DFT results

1. C on Si's site near the interface of nitrided SiO2 on the polar faces of 4H-SiC, 5.8 Å into the 4H-SiC from interface 1, the Si face, (0001), of 4H-SiC against nitrided SiO2, at a site bonded to 4 C: HISS (remark: one site in one model; shallow levels aren't counted) most stable defect charge state at the valence-band edge of 4H-SiC 1 e, lowest-formation-energy charge state at the 4H-SiC conduction band minimum 0.00 e